DFT results

compound; symmetry; system; functional; density of states N(E) averaged over approximately EF ± 0.4 eV [states/eV per atom]
Au3Cu8; C2/m, No. 12; neutral gold vacancy (VAu) (next to 12 Cu), 33-atom supercell; HSE12; 0.221